Computed values

beryllium antimonide (BeSb$_2$) [C2/c] by r²SCAN+rVV10 shifted to the HSE06 gap → refractive index n (λ → ∞) 3.73, electronic dielectric constant 13.9, refractive index at 589 nm 4.41, static electronic birefringence 0.047, birefringence Δn at 589 nm 0.124, direct optical absorption onset E$_{onset}$ at 1 μm⁻¹ 0.78 eV
TlCmTe$_2$ [R-3m] by r²SCAN+rVV10 shifted to the HSE06 gap → refractive index n (λ → ∞) 3.08, electronic dielectric constant 9.51, refractive index at 589 nm 3.80, static electronic birefringence 0.023, birefringence Δn at 589 nm 0.321, direct optical absorption onset E$_{onset}$ at 1 μm⁻¹ 1.92 eV
Ac$_2$LiHS$_3$ [Immm] by r²SCAN shifted to the HSE06 gap → refractive index n (λ → ∞) 2.42, electronic dielectric constant 5.86, refractive index at 589 nm 2.55, static electronic birefringence 0.083, birefringence Δn at 589 nm 0.098, direct optical absorption onset E$_{onset}$ at 1 μm⁻¹ 2.98 eV
manganese indium tantalum oxide (Mn$_2$InTaO$_6$) [R3] by r²SCAN+U shifted to the HSE06 gap → refractive index n (λ → ∞) 2.06, electronic dielectric constant 4.26, refractive index at 589 nm 2.12, static electronic birefringence 0.045, birefringence Δn at 589 nm 0.050, Abbe number V$_d$ 27
strontium bismuth copper sulfide (SrBi$_3$CuS$_6$) [Pmc2$_1$] by r²SCAN shifted to the HSE06 gap → refractive index n (λ → ∞) 3.10, electronic dielectric constant 9.64, refractive index at 589 nm 3.63, static electronic birefringence 0.279, birefringence Δn at 589 nm 0.444, direct optical absorption onset E$_{onset}$ at 1 μm⁻¹ 1.55 eV
WMo3Te6Se2 [P-6m2] by r²SCAN+rVV10 shifted to the HSE06 gap → refractive index n (λ → ∞) 3.84, electronic dielectric constant 14.7, refractive index at 589 nm 4.65, static electronic birefringence 0.796, birefringence Δn at 589 nm 1.099, direct optical absorption onset E$_{onset}$ at 1 μm⁻¹ 1.42 eV
K8Cr4UO18(NO3)2 [P-1] by r²SCAN shifted to the HSE06 gap → refractive index n (λ → ∞) 1.78, electronic dielectric constant 3.18, refractive index at 589 nm 1.83, static electronic birefringence 0.064, birefringence Δn at 589 nm 0.067, Abbe number V$_d$ 25
C10H12Cl2N2 [P21/c] by r²SCAN+rVV10 shifted to the HSE06 gap → refractive index n (λ → ∞) 1.84, electronic dielectric constant 3.39, refractive index at 589 nm 1.91, static electronic birefringence 0.120, birefringence Δn at 589 nm 0.147, Abbe number V$_d$ 15